SiO2 on Si3N4, N atom (bonded to 3 Si at 1.71 to 1.77 Å; 1.7 Å from the defect's centre; 5.0 Å into the amorphous Si3N4 from the interface) at a Si dangling bond (backed by three N) (charge +1; 6.4 Å into the amorphous Si3N4 from the interface) in a stack | PBEsol ΔSCF on HSE06 geometries (remark: atoms' shifts narrowly missed their lab check; one small model of the interface) | core-level N 1s binding-energy shift (relative to the mean line inside the amorphous Si3N4 without the defect): 1.02 eV | initial-state part of the N 1s shift (relative to the mean line inside the amorphous Si3N4 without the defect): 1.04 eV | final-state (screening) part of the N 1s shift (relative to the mean line inside the amorphous Si3N4 without the defect): -0.02 eV